First-principles data

B2 IrAl / r2SCAN-L (remark: doubtful) / electronic DOS in a window of about ±0.4 eV centered on the Fermi energy 0.375 states/eV per atom
SrPtPd2As (space group C2/m, #12), Y_Sr, 1 in 6 / DFT (r2SCAN) / electronic DOS in a window of about ±0.4 eV centered on the Fermi energy 0.432 states/eV per atom